Simulation summary

Formula & Space group & Case & Theory & Remark & Result \\
\hline
diamond-cubic Ge & Fd-3m & vacancy of Ge next to interstitial F, in its lowest form at each charge & DD-r²SCAN & - & relaxation volume (charge +1, Fermi level at the valence band top) -1.7 Å³; relaxation volume (charge +1, Fermi level at the conduction band bottom) 6.0 Å³; slope of the formation energy with tensile biaxial strain in the (001) plane (charge +1, Fermi level at the valence band top, minimum over orientations) -29 meV/%; slope of the formation energy with tensile biaxial strain in the (001) plane (charge +1, Fermi level at the valence band top, maximum over orientations) 89 meV/%; slope of the formation energy with tensile strain under uniaxial stress along [110] (charge +1, Fermi level at the valence band top, minimum over orientations) -46 meV/%; slope of the formation energy with tensile strain under uniaxial stress along [110] (charge +1, Fermi level at the valence band top, maximum over orientations) 89 meV/% \\
wurtzite GaN & P63mc & Mn on Ga's site next to interstitial H, in its lowest form at each charge & DD-r²SCAN & not checked against measurements & relaxation volume (charge 0) 9.2 Å³; slope of the formation energy with tensile biaxial strain in the (001) plane (charge 0) -181 meV/%; slope of the formation energy with tensile strain under uniaxial stress along [100] (charge 0) -61 meV/% \\
θ-Al2O3 & C2/m & Hf on Al's site next to a vacancy of O, in its lowest form at each charge & HSE06 & not checked against measurements & relaxation volume (charge 0) 6.7 Å³ \\
3C-silicon carbide & F-43m, #216 & defect pair of an aluminum dopant on a silicon site and a phosphorus dopant on a silicon site, lowest formation energy configuration for each q & DD-r²SCAN & not checked against measurements & relaxation volume (charge 0) 0.9 Å³; slope of the formation energy with tensile biaxial strain in the (001) plane (charge 0, minimum over orientations) -26 meV/%; slope of the formation energy with tensile biaxial strain in the (001) plane (charge 0, maximum over orientations) -14 meV/%; slope of the formation energy with tensile strain under uniaxial stress along [110] (charge 0, minimum over orientations) -17 meV/%; slope of the formation energy with tensile strain under uniaxial stress along [110] (charge 0, maximum over orientations) -7 meV/% \\
tetragonal rutile tin dioxide & - & niobium dopant on a tin site, lowest formation energy configuration for each q & r2SCAN & not checked against measurements & relaxation volume (charge +1, Fermi level at the valence band top) -2.3 Å³; relaxation volume (charge +1, Fermi level at the conduction band bottom) 6.3 Å³; slope of the formation energy with tensile biaxial strain in the (001) plane (charge +1, Fermi level at the valence band top) 29 meV/%; slope of the formation energy with tensile strain under uniaxial stress along [100] (charge +1, Fermi level at the valence band top) 6 meV/% \\
alpha-quartz silica & - & defect pair of a germanium dopant on a silicon site and an oxygen interstitial, lowest formation energy configuration for each q & r2SCAN & not checked against measurements & relaxation volume (charge 0) 18.2 Å³; slope of the formation energy with tensile biaxial strain in the (001) plane (charge 0) -45 meV/%; slope of the formation energy with tensile strain under uniaxial stress along [100] (charge 0, minimum over orientations) -21 meV/%; slope of the formation energy with tensile strain under uniaxial stress along [100] (charge 0, maximum over orientations) -17 meV/% \\
sinoite (disilicon dinitride oxide) & - & chromium interstitial, at the lowest point of the migration energy curve & r2SCAN & not checked against measurements & relaxation volume (charge +1, Fermi level at the valence band top) -2.4 Å³; relaxation volume (charge +1, Fermi level at the conduction band bottom) 8.2 Å³ \\
zinc-blende gallium antimonide & - & antimony on the gallium site, lowest formation energy configuration for each q & DD-r²SCAN & not checked against measurements & relaxation volume (charge +2, Fermi level at the valence band top) 21.1 Å³; relaxation volume (charge +2, Fermi level at the conduction band bottom) 67.6 Å³; slope of the formation energy with tensile biaxial strain in the (001) plane (charge +2, Fermi level at the valence band top) -83 meV/%; slope of the formation energy with tensile strain under uniaxial stress along [110] (charge +2, Fermi level at the valence band top) -41 meV/% \\
monoclinic hafnium oxide & P2$_{1}$/c, #14 & defect pair of a magnesium dopant on a hafnium site and a niobium dopant on a hafnium site, lowest formation energy configuration for each q & HSE06 & the pair may not be bound; not checked against measurements & relaxation volume (charge -3, Fermi level at the valence band top) 4.5 Å³; relaxation volume (charge -3, Fermi level at the conduction band bottom) 4.3 Å³ \\
HfSiO4 & I41/amd & interstitial Ni, in the lowest form on its migration path & HSE06 & not checked against measurements & relaxation volume (charge 0) 6.6 Å³ \\
zinc-blende GaAs & F-43m & Se on As's site next to interstitial H, in its lowest form at each charge & r2SCAN & the pair may not be bound & relaxation volume (charge +2, Fermi level at the valence band top) 18.7 Å³; relaxation volume (charge +2, Fermi level at the conduction band bottom) 54.2 Å³; slope of the formation energy with tensile biaxial strain in the (001) plane (charge +2, Fermi level at the valence band top, minimum over orientations) -98 meV/%; slope of the formation energy with tensile biaxial strain in the (001) plane (charge +2, Fermi level at the valence band top, maximum over orientations) -96 meV/%; slope of the formation energy with tensile strain under uniaxial stress along [110] (charge +2, Fermi level at the valence band top, minimum over orientations) -62 meV/%; slope of the formation energy with tensile strain under uniaxial stress along [110] (charge +2, Fermi level at the valence band top, maximum over orientations) -34 meV/% \\
monoclinic zirconia & P2$_{1}$/c, #14 & defect pair of a fluorine dopant on an oxygen site and a strontium dopant on a zirconium site, lowest formation energy configuration for each q & DD-r²SCAN & not checked against measurements & relaxation volume (charge -1, Fermi level at the valence band top) 13.4 Å³; relaxation volume (charge -1, Fermi level at the conduction band bottom) 13.1 Å³; slope of the formation energy with tensile biaxial strain in the (001) plane (charge -1, Fermi level at the valence band top) -236 meV/%; slope of the formation energy with tensile strain under uniaxial stress along [100] (charge -1, Fermi level at the valence band top) -118 meV/% \\
rock-salt tantalum carbide & Fm-3m, #225 & defect pair of an indium dopant on a tantalum site and a tantalum vacancy defect, at the lowest point of the migration energy curve & RPBE & a rival form or path lies close; not checked against measurements & relaxation volume 1.9 Å³ \\
Ta4N3 & I4/mmm & H migration by the interstitial mechanism, at the highest saddle for diffusion in three dimensions, H next to 2 Ta and 2 N & r2SCAN & rough, from a coarse k-mesh & relaxation volume 4.7 Å³ \\
Al$_{6}$Re & Cmcm, #63 & chlorine interstitial & r2SCAN & a host atom left its site as it relaxed & relaxation volume (224-site supercell) 15.8 Å³; distance from the defect atom to the nearest Al atom 2.26 Å \\
beta-Ga2O3 & C2/m & Ca on Ga's site next to Li on Ga's site, in its lowest form at each charge & HSE06 & not checked against measurements & relaxation volume (charge 0) 14.4 Å³ \\
zinc-blende boron arsenide & - & nickel dopant on a boron site, lowest formation energy configuration for each q & DD-r²SCAN & not checked against measurements & relaxation volume (charge 0) 10.4 Å³; slope of the formation energy with tensile biaxial strain in the (001) plane (charge 0) -145 meV/%; slope of the formation energy with tensile strain under uniaxial stress along [110] (charge 0) -71 meV/% \\
cubic Y2O3 & Ia-3 & Hf on Y's site next to N on O's site, in its lowest form at each charge & r2SCAN & not checked against measurements & relaxation volume (charge +1, Fermi level at the valence band top) -5.3 Å³; relaxation volume (charge +1, Fermi level at the conduction band bottom) -1.0 Å³ \\
zirconium silicate & I4$_{1}$/amd, #141 & defect pair of an aluminum dopant on a silicon site and a phosphorus dopant on a silicon site, lowest formation energy configuration for each q & DD-r²SCAN & not checked against measurements & relaxation volume (charge +1, Fermi level at the valence band top) 3.6 Å³; relaxation volume (charge +1, Fermi level at the conduction band bottom) 7.9 Å³ \\
silver & Fm-3m, #225 & platinum–vacancy pair, at the lowest point of the migration energy curve & RPBE & a rival form or path lies close; the same calculation in PBEsol missed its lab check & relaxation volume -8.7 Å³ \\
diamond cubic silicon & - & defect pair of an arsenic substitutional and a platinum substitutional, lowest formation energy configuration for each q & r2SCAN & - & relaxation volume (charge +1, Fermi level at the valence band top) 0.5 Å³; relaxation volume (charge +1, Fermi level at the conduction band bottom) -2.3 Å³; slope of the formation energy with tensile biaxial strain in the (001) plane (charge +1, Fermi level at the valence band top) -4 meV/%; slope of the formation energy with tensile strain under uniaxial stress along [110] (charge +1, Fermi level at the valence band top, minimum over orientations) -64 meV/%; slope of the formation energy with tensile strain under uniaxial stress along [110] (charge +1, Fermi level at the valence band top, maximum over orientations) 61 meV/% \\